1. MgAl2SiP4 (I-42m), temperature: 800: r2SCAN+rVV10 max. principal κL (800 K, BTE, r2SCAN) 13.35 W/(m K), κL (avg., isotopically pure, 800 K, r2SCAN-BTE) 13.35 W/(m K), fractional four-phonon contribution to the inverse lifetime of heat-carrying phonons at 800 K from Boltzmann transport theory at the r2SCAN level 17.5 %, phonon MFP at 50% of cumulative κL at 800 K from the Boltzmann transport equation with r2SCAN 65.8 nm, BTE-calculated LTC along the a axis at 800 K using r2SCAN 13.35 W/(m K), r2SCAN lattice thermal conductivity κL in the b direction at 800 K from the phonon Boltzmann equation 13.35 W/(m K)